a hydrogen-like model (on r2SCAN+rVV10's band mass) predicts that hafnium substituting for gallium (HfGa) in Ga7As3O18 (P2/m) (remark: a hydrogen-like estimate) has a HSE06 depth of the defect's deepest level from the nearer band edge of 0.03 eV and a Hf donor level below the conduction band minimum (HSE06) of 0.03 eV.

hybrid DFT (HSE06) gives Ba12MoSn2SbP12 (P1) a calculated VBM–CBM gap of 0.57 eV.

DFT (r2SCAN) predicts that an Al6F19(10-1) slab (P1) (remark: may be polar) has a γ_surf of 0.93 J/m².

hybrid DFT (HSE06) gives AgZn6AlTe2S6 (Cm) a calculated VBM–CBM gap of 2.80 eV.